Simulation summary

isolated neutral C–Ar atom pair, lowest electronic state found, relative to the separate atoms; scalar-relativistic CCSD(T) (remark: not checked against measurements); interaction energy at a separation of 2.4 Å 0.100 eV
amorphous In-Ga-Zn-O (In:Ga:Zn = 3:2:1), O atom (bonded to 2 In and 1 Ga; 3.32 Å from the defect) at an O vacancy (charge +2; the missing O was bonded to 3 In and 1 Ga; nearest metals In at 2.1 Å, In at 2.5 Å, In at 2.5 Å, Ga at 2.8 Å and Ga at 3.7 Å); HSE06 on r2SCAN geometries (remark: such values missed their lab check; a learned potential made the glass); ¹⁷O quadrupole coupling constant (C_Q) 5.70 MHz
gas-phase protolysis Co(tmeda)Cl2 + HI → Co(tmeda)ClI + HCl, tmeda: tetramethylethylenediamine; ωB97M-V//ωB97X-D3(BJ) (remark: this method missed its lab check on transition metals' reaction enthalpies); enthalpy change of the reaction at 298 K -14.5 kJ mol⁻¹; ΔG of reaction at 100 °C and 1 bar -14.1 kJ mol⁻¹; ΔG of reaction at 200 °C and 1 bar -13.7 kJ mol⁻¹; ΔG of reaction at 300 °C and 1 bar -13.4 kJ mol⁻¹; ΔG of reaction at 400 °C and 1 bar -12.9 kJ mol⁻¹
4H-SiC(0001), with one H on each top Si atom, reaction Si-H* + Si2Cl6 → Si-Si(SiCl3)Cl2* + HCl (ligand exchange on a hydrogen-ended surface; SiCl3 = trichlorosilyl), 0.98 nm² cell; transition-state theory on HSE06-D3(BJ)//r2SCAN+rVV10 (remark: not checked against measurements; on the hexagonally stacked one of this polytype's two terraces); log10 k for the surface reaction of the adsorbed reactant (k in s⁻¹, 300 °C) -16.6; log10 k for the surface reaction of the adsorbed reactant (k in s⁻¹, 400 °C) -12.2
vitreous HfSiO4, one Ne atom, at one cell's lowest site, centred 2.7 Å from the nearest atom of the undisturbed glass, closest contact Ne to O 2.73 Å; r2SCAN on r2SCAN+rVV10 geometries (remark: not checked against measurements; a learned potential made the glass); ΔE_sol (free gas → dissolved state, negative if exothermic) -0.02 eV
lanthanum molybdenum sulfide (R-3, #148), r2SCAN structure; HSE06 + Boltzmann transport with a constant relaxation time (remark: the same calculation in r2SCAN missed its lab check on Hall coefficients for a constant mean free path; so anisotropic that a polycrystal's value can lie far from the mean); ordinary low-field Hall coefficient RH for B ∥ a at 295 K (negative for electrons) 12.7 ×10⁻¹⁰ m³/C; ordinary Hall resistivity per unit field ρH/B at 295 K for weak B along c (negative for electron-like conduction) 58.6 ×10⁻¹⁰ m³/C; ordinary Hall effect (OHE) coefficient averaged over orientations at 295 K (weak field, negative for electrons) 28.0 ×10⁻¹⁰ m³/C
amorphous In-Ga-Zn oxide (In:Ga:Zn = 1:1:4), Zn atom (with a share of the trapped electrons; neighbours O at 1.96, 2.05 and 2.18 Å; nearest metal Zn at 2.57 Å; 1.5 Å from the defect) at an O vacancy (charge 0; the missing O was bonded to 1 In and 3 Zn; nearest metals Zn at 1.5 Å, Zn at 1.7 Å, In at 1.9 Å, Zn at 2.5 Å and Zn at 3.6 Å); r2SCAN (remark: not checked against measurements; a learned potential made the glass; with the core hole its sign may differ); initial-state Zn 1s binding energy relative to the average for zinc in the defect-free film 0.92 eV; initial-state Zn 1s core-level binding energy shift relative to the same atom in the defect-free structure 0.95 eV
IrH(PF3)2(a) → Ir(PF3)2(a) + H(a) on the Ir(111) facet; harmonic transition-state theory on optB88-vdW//rev-vdW-DF2 (remark: the same calculation in rev-vdW-DF2 missed its lab check on barriers); base-10 logarithm of the forward reaction rate constant in s⁻¹ at 200 °C 11.8; base-10 logarithm of the forward reaction rate constant in s⁻¹ at 300 °C 12.0; base-10 logarithm of the forward reaction rate constant in s⁻¹ at 400 °C 12.2; log10 of the reverse reaction rate per site in s⁻¹ at unit coverages and 300 °C 12.0
an O vacancy with added 2 H near the interface of amorphous HfO2 on amorphous In2O3, 5.4 Å into the amorphous HfO2 from interface 1; HISS (remark: one site in one model; one charge is only metastable; the same calculation in HSE06 missed its lab check); trap energy ET − EV for the +2/+1 transition, with respect to the a-In2O3 valence band 5.38 eV; trap energy ET − EV for the +2/0 transition, with respect to the a-In2O3 valence band 3.63 eV
bare TiN(100), reaction MoOCl4 → MoOCl3* + Cl* at a full inhibitor layer of butanethiol (bound by BuSH → C4H9S* + ½ H2; 5.6 per nm²), less one molecule per cell,, 1.78 nm² cell, gas at 10 Pa; transition-state theory on rev-vdW-DF2//r2SCAN+rVV10 (remark: not checked against measurements; from a constrained structure, not a true saddle; other bonds change too; the adsorbed precursor is ionized, so this holds only at about one per cell; the inhibitors move aside, over an unknown barrier; the product can fall back, so it assumes a further step that takes 1 s; the reference layer relaxed to a lower form; the top may be a constrained point on the way into the layer; with estimated vibrations); log10 of the net rate per site in s⁻¹ at 250 °C, ignoring competing reactions -1.8; log10 of the net rate per site in s⁻¹ at 400 °C, ignoring competing reactions -4.6; log10 of the net rate per site in s⁻¹ at 550 °C, ignoring competing reactions -6.4
α-cristobalite SiO2(101) with 4.9 Q3 silanols (single Si-OH) per nm², reaction O-Hf(NEtMe)3* + H2O2 → O-Hf(NEtMe)2(OOH)* + HNEtMe (co-reactant's ligand exchange; following O-H* + Hf(NEtMe)4 → O-Hf(NEtMe)3* + HNEtMe; the grafted Hf is bonded to one O and one OH of the surface), 1.63 nm² cell; r2SCAN+rVV10 (remark: not checked against measurements); reactant adsorption energy (negative if bound) -0.80 eV; overall reaction energy, from separated reactants to separated products -0.61 eV; best-site reaction energy including product desorption, from separated reactants to separated products (best of the sites found) -1.05 eV; E_rxn with the gaseous product still adsorbed, relative to the separated reactants -1.36 eV; energy required to desorb the gaseous product 0.75 eV
surface reaction Al(Me-amd)Cl2(ads) → Al(Me-amd)Cl(ads) + Cl(ads) on RhAl(110) with Al/Rh termination, Me-amd: N,N'-dimethylacetamidinate; harmonic transition-state theory on r2SCAN+rVV10//rev-vdW-DF2 (remark: the same calculation in rev-vdW-DF2 missed its lab check on barriers); base-10 logarithm of the forward reaction rate constant in s⁻¹ at 200 °C 12.8; base-10 logarithm of the forward reaction rate constant in s⁻¹ at 300 °C 12.9; base-10 logarithm of the forward reaction rate constant in s⁻¹ at 400 °C 13.0; log10 of the reverse reaction rate per site in s⁻¹ at unit coverages and 300 °C 10.3; log10 of the probability of reaction per surface impingement from the gas at 300 °C 0.0
alpha-gallium oxide (R-3c, #167), substitutional C on the O site (C_{O}), charge +4, C relaxed off the site, like an interstitial beside a vacancy; HSE06; on-site force constant of C along the softest direction 7.8 eV/Å²; intermediate principal on-site spring constant k_mid of carbon 41.0 eV/Å²; on-site spring constant k_max of carbon in the direction of greatest stiffness 46.3 eV/Å²
amorphous In-Ga-Zn-O (In:Ga:Zn = 1:3:6), Ga atom (neighbours O at 1.83, 1.83 and 1.85 Å; H at 1.69 Å; nearest metal Zn at 3.02 Å; 1.69 Å from the defect) at an O vacancy holding one H (charge 0; as H on metal; the missing O was bonded to 1 Ga and 3 Zn; nearest metals Zn at 1.8 Å, Ga at 1.9 Å, Zn at 2.2 Å, Zn at 2.7 Å and Zn at 3.5 Å); HSE06 on r2SCAN geometries (remark: not checked against measurements; a learned potential made the glass; it may ionize in a larger cell; this method's Ga and In couplings were 30 to 70% too small in two measured radicals; the isotropic part lacks core polarization; this form is never the stable one in HSE06); isotropic average Tr(A)/3 of the ⁶⁹Ga hyperfine tensor 273 MHz; ⁶⁹Ga principal hyperfine coupling (smallest in magnitude) 255 MHz; principal ⁶⁹Ga hyperfine coupling constant of intermediate magnitude 256 MHz; ⁶⁹Ga hyperfine principal value (largest in magnitude) 306 MHz
amorphous TiO2 with 4.1 OH per nm², tricarbonyl(trimethylenemethane)ruthenium adsorbed on a full inhibitor layer of butanethiol (bound by BuSH + OH* → C4H9S* + H2O; 2.7 per nm²), 1.46 nm² cell, gas at 10 Pa; transition-state theory on optB88-vdW//r2SCAN+rVV10 (remark: not checked against measurements; one patch of a glass that a learned potential made; with estimated vibrations); log10 of the equilibrium site occupancy (fraction of sites) by the intact molecule at 250 °C, neglecting reactions -5.3
gaseous Sb(SiH3)2⁻, singlet, anion of: bis(silyl)antimony; ωB97X-D3(BJ); stockholder (Hirshfeld) charge on Sb -0.46 e; Hirshfeld charge on each silyl ligand -0.27 e
amorphous indium-zinc oxide (1:3 In:Zn), O atom (neighbours Zn at 1.94 Å (which has 4 O), Zn at 1.96 Å (4 O), Zn at 1.99 Å (5 O), Zn at 2.32 Å (5 O)), defect-free, quenched sample 4, 1 eV broadening, energy scale calibrated to ZnO's measured peak; r2SCAN with a full core hole (remark: not checked against measurements; a learned potential made the glass); peak absorption cross section at the oxygen K edge (1st peak out of 3) 1.10 Mb; oxygen K-edge photoabsorption cross section at peak 2 of 3 0.64 Mb; maximum cross-section of the 3rd of 3 peaks in the O K-edge absorption spectrum 0.64 Mb
gas-phase reaction AuMe3(NH3) → AuMe3 + NH3; a collision-limit estimate on ωB97M(2)//PBE0-D3(BJ) (remark: not checked against measurements); upper-bound log10 k(p→∞) at 200 °C, with k in s⁻¹ 4.8; upper-bound log10 k(p→∞) at 300 °C, with k in s⁻¹ 7.0; upper-bound log10 k(p→∞) at 400 °C, with k in s⁻¹ 8.5
diamond cubic silicon (Fd-3m, #227), Ir interstitial (Ir_{i}), net spin 1 μB at charge 0 and 0 μB at charge -1; r2SCAN (remark: this method missed its lab check); (0/-) CTL above the VBM 0.39 eV; (0/-) CTL below the CBM 0.38 eV
otherwise clean Si(001)-2×1 in which one Ge atom sits in the nearest like top site that has no bond to the site, reaction GeH3* → GeH2* + H* (decomposition of an adsorbed fragment; the group's H moves to a surface Si atom that is three or more bonds from its site, and its Ge atom bonds to a surface Ge atom that is two bonds from its site) at the two atoms of one dimer (Si-GeH3 and Si-H), 2.36 nm² cell; r2SCAN+rVV10 (remark: this method missed its lab check on barriers; a bare dimer is flat rather than buckled in some state; a lower path may exist; a spin crossing wasn't calculated; a structure isn't fully relaxed); activation energy 0.65 eV; activation energy of the reverse reaction 1.24 eV
InP (F-43m), ordered alloy with Ga on 1 of 4 In sites, neutral In3GaP4 cell of symmetry P-43m, in shear on (111) along [11-2], other stresses relaxed; RPBE (remark: not checked against measurements; earlier instabilities weren't tested); ideal shear strength τ_max (first peak of true stress vs. strain) 4.79 GPa; engineering shear strain at peak shear stress 35 %; change in ideal shear strength relative to the pure host 8.6 %
amorphous In-Ga-Zn oxide (In:Ga:Zn = 2:2:1), O atom (neighbours In at 2.09 Å (which has 6 O), In at 2.14 Å (6 O), In at 2.15 Å (5 O), Zn at 2.15 Å (5 O)), defect-free, quenched sample 2, 1 eV broadening, energy scale calibrated to ZnO's measured peak; r2SCAN with half a core hole (remark: such values missed their lab check; a learned potential made the glass); X-ray absorption onset E_onset at the O K edge (0.25 Mb criterion) 531.69 eV; spectral centroid Ec of the oxygen K-edge absorption in the range 528 to 548 eV 538.44 eV; position of the 1st of 2 absorption peaks at the O K edge 533.7 eV; absorption peak position E_peak at the O K edge (peak 2 of 2) 539.4 eV
extra oxygen atom in an interstitial position near the boundary between Al2O3 (amorphous) and In2O3(001) (bixbyite), 1.9 Å into the amorphous Al2O3 from interface 2, bonded to 2 Al + 1 In at charge +2, bonded to 4 Al at charge -2; HSE06 (remark: one site in one model; the glass itself may hold the carrier; the defect moves or rebonds away from this site; this method missed its lab check); 0/-2 thermodynamic transition level with respect to the VBM of bixbyite In2O3 2.44 eV; transition level below conduction band of bixbyite In2O3 (0/-2) 0.16 eV; trap energy ET − EV for the 0/-2 transition, with respect to the a-Al2O3 valence band 2.05 eV; trap depth below the conduction band of amorphous Al2O3, 0/-2 transition 3.39 eV
amorphous indium-gallium oxide (1:1 In:Ga), O atom (bonded to 1 In and 2 Ga; to 2 In and 2 Ga without the defect; 3.99 Å from the defect) at interstitial H (charge +1; as a hydroxyl; nearest metals Ga at 2.5 Å, Ga at 2.7 Å, In at 2.7 Å, In at 2.7 Å and Ga at 2.8 Å); r2SCAN (remark: not checked against measurements; a learned potential made the glass; without the cell's charged background, about 0.2 eV higher per unit of positive charge; with the core hole its sign may differ); initial-state O 1s binding energy relative to the average for oxygen in the defect-free film -0.03 eV; initial-state O 1s core-level binding energy shift relative to the same atom in the defect-free structure 0.05 eV